First-principles data

| compound | symmetry | case | method | remark | result |
|---|---|---|---|---|---|
| zinc-blende GaAs | F-43m | As on Ga's site next to a vacancy of Ga, net spin 2 μB at charge +1 and 1 μB at charge 0 | HISS | the same atoms are lower as another defect; the spin is unsure | ΔQ (+1/0) 3.68 amu^½ Å; largest single-atom relaxation between charge states +1 and 0 0.28 Å |
| Tm-doped monoclinic ZrO2 (P21/c) with Tm on 6.25% of cation sites and charge-compensating vacancies on 1.56% of O sites | - | stress-free, Zr30Tm2O63 SQS supercell, one configuration | DFT (PBEsol) | not checked against measurements | relative energy (polar Pca2_1 phase = 0) -44.9 meV per formula unit |
| hafnium silicate | I4_1/amd, #141 | defect pair of a silicon-site vacancy and titanium incorporated on the hafnium sublattice, charge -1, spin 1/2, about C2v symmetry, nucleus: Si with 4 O at 1.62 to 1.64 Å, 3.36 Å from the atom with the most spin, mean of 2 alike | DD-PBE0 on HSE06 geometries | the isotropic part lacks core polarization | Si-29 contact hyperfine constant 0.16 MHz; b(²⁹Si) (A∥ = a + 2b) -0.39 MHz |
| N_O at the 180° domain wall on (010) in polar orthorhombic HfO2 (space group Pca2_1) | - | with the tetragonal pattern kept and the polar layers in register, at -1% biaxial strain across the polar axis, charge -1, defect at (0.25, 0.25, 0.25) of the non-polar parent's cell, 4-fold O site, one defect per 53 Å² of wall, wall moving with oxygen staying in its cation tetrahedron | LDA on r²SCAN+rVV10 geometries | not checked against measurements; uncorrected for its images' field, which can attract the wall; may be far too low, as this method favours a form midway through the step | barrier to the wall stepping through the defect in the more favorable direction 0.162 eV; migration barrier for the domain-wall step through the defect, harder direction 0.399 eV |